Q: What does r2SCAN+D3(BJ) give for Sn4S7Te (space group P3m1) (+1.5% (0001) biaxial strain)?
A: The lattice constant a is 3.760 Å, the lattice constant c is 24.04 Å, the density is 4.667 g/cm³, the mean distance to the nearest neighbour is 2.623 Å, the shortest distance from Te to its first shell of neighbours is 2.893 Å and the longest distance from Te to its first shell of neighbours is 2.893 Å.